[optB88-vdW//rev-vdW-DF2] the reaction Rh(CH2CHCH2)* + O* → Rh* + CH2CH(CH2)O* on Rh(211) (remark: the same calculation in rev-vdW-DF2 missed its lab check): transition-state energy relative to the separately adsorbed reactants = 1.86 eV